Calculated properties

hexagonal 2H-WS2 (P63/mmc) with W sites 4.17% occupied by Tc (7.7×10²⁰ dopants/cm³), bulk layered crystal, periodic neutral dopants, undoped r2SCAN+rVV10 lattice, site symmetry mm2, no SOC; r2SCAN on r2SCAN+rVV10 geometries (remark: not checked against measurements; another form is close in energy, and other methods may prefer it); total spin moment per impurity: 0.99 μ_B; atom-resolved magnetic moment M(Tc): 0.46 μ_B; magnetic moment on the neighbours of Tc: 0.11 μ_B
1.3×10²¹ cm⁻³ Cd-doped SiC (polytype 4H, P63mc, Si-site dopant fraction 2.78%), ordered neutral h-site dopants, 4 C neighbors, undoped-host lattice (r2SCAN), site sym. 3m, w/o SOC; HSE06 on r2SCAN geometries (remark: not checked against measurements; another form is close in energy, and other methods may prefer it); total spin moment per impurity: 2 μ_B; atom-resolved magnetic moment M(Cd): 0.20 μ_B; magnetic moment on the neighbours of Cd: 0.74 μ_B
hexagonal 2H-MoTe2 (P63/mmc) with Te sites 1% occupied by N (2.6×10²⁰ dopants/cm³), layered bulk crystal, periodic neutral dopants, pristine r2SCAN+rVV10 cell, no SOC; r2SCAN on r2SCAN+rVV10 geometries (remark: not checked against measurements; its carriers are neither clearly free nor bound); total spin moment per impurity: 0.90 μ_B; atom-resolved magnetic moment M(N): 0.11 μ_B; magnetic moment on the neighbours of N: -0.04 μ_B
AlP (F-43m) with O on 3.12% of the P sites (7.6×10²⁰ cm⁻³), periodic array of neutral dopants, at the undoped r2SCAN lattice, site symmetry 3m, no spin-orbit coupling; LAK on r2SCAN geometries (remark: not checked against measurements); total spin moment per impurity: 1 μ_B; atom-resolved magnetic moment M(O): 0.07 μ_B; magnetic moment on the neighbours of O: 0.19 μ_B
cubic BN (F-43m) containing 1.3×10²¹ cm⁻³ substitutional Si on N sites (1.56% site fraction), periodic dopant array, charge state q = 0, cell fixed to the undoped r2SCAN lattice, local symmetry 3m, no SOC; HSE06 on r2SCAN geometries (remark: not checked against measurements; another form is close in energy, and other methods may prefer it); total spin moment per impurity: 1 μ_B; atom-resolved magnetic moment M(Si): 0.21 μ_B; magnetic moment on the neighbours of Si: 0.29 μ_B
Zn2SnO4 (P4122) doped with Ti on 3.12% of the Zn sites (7.7×10²⁰ cm⁻³), uncharged dopants in a regular array, each next to 6 oxygen atoms, r2SCAN lattice as before doping, SOC ignored; LAK on r2SCAN geometries (remark: not checked against measurements); total spin moment per impurity: 0.99 μ_B; atom-resolved magnetic moment M(Ti): 0.87 μ_B; magnetic moment on the neighbours of Ti: -0.03 μ_B
rutile GeO2 (P42/mnm) with Nb on 4.17% of the Ge sites (1.5×10²¹ cm⁻³), periodic array of neutral dopants, at the undoped r2SCAN lattice, no spin-orbit coupling; HSE06 on r2SCAN geometries (remark: not checked against measurements); total spin moment per impurity: 1 μ_B; atom-resolved magnetic moment M(Nb): 0.78 μ_B; magnetic moment on the neighbours of Nb: -0.06 μ_B
Si-substituted AlN (P63mc, Al-site dopant fraction 2.78%, dopant concentration 1.3×10²¹ cm⁻³), periodic array of neutral dopants, undoped r2SCAN lattice, site symmetry m, no SOC; HSE06 on r2SCAN geometries (remark: not checked against measurements; another form is close in energy, and other methods may prefer it); total spin moment per impurity: 1 μ_B; atom-resolved magnetic moment M(Si): 0.11 μ_B; magnetic moment on the neighbours of Si: 0.13 μ_B
crystalline Si3Ge (P-4m2) with 3.8×10²⁰ cm⁻³ of N impurities at 3.12% Ge-site occupancy, ordered (non-random) alloy, ordered array of neutral dopants, undoped-host r2SCAN cell, site point group Cs, SOC off; LAK on r2SCAN geometries (remark: not checked against measurements; another form is close in energy, and other methods may prefer it); total spin moment per impurity: 1 μ_B; atom-resolved magnetic moment M(N): 0.06 μ_B; magnetic moment on the neighbours of N: 0.26 μ_B
cubic diamond (Fd-3m) with 0.781% substitution of C by Al (dopant density 1.4×10²¹ cm⁻³), periodically doped with neutral impurities, r2SCAN cell parameters from before doping, excluding SOC; TASK on r2SCAN geometries (remark: not checked against measurements; its carriers are neither clearly free nor bound); total spin moment per impurity: 0.23 μ_B; atom-resolved magnetic moment M(Al): 0.02 μ_B; magnetic moment on the neighbours of Al: 0.07 μ_B
chlorine-doped γ-InSe, R3m, with Cl substituting for 6.25% of the Se atoms (1.1×10²¹ /cm³), bulk layered crystal, ordered array of neutral dopants, site bonded to 3 In in the upper half of its layer (along z), undoped r2SCAN+rVV10 lattice, no SOC; TASK on r2SCAN+rVV10 geometries (remark: not checked against measurements; its carriers are neither clearly free nor bound); total spin moment per impurity: 0.91 μ_B; atom-resolved magnetic moment M(Cl): 0.08 μ_B; magnetic moment on the neighbours of Cl: 0.16 μ_B
ZnTe:In (F-43m, N_In = 5.6×10²⁰ cm⁻³, 3.12% of Zn sites), periodic doping, neutral charge state, lattice vectors held at pristine r2SCAN+rVV10 values, SOC off; DFT-r2SCAN (remark: not checked against measurements; its carriers are neither clearly free nor bound); total spin moment per impurity: 0.92 μ_B; atom-resolved magnetic moment M(In): 0.25 μ_B; magnetic moment on the neighbours of In: 0.40 μ_B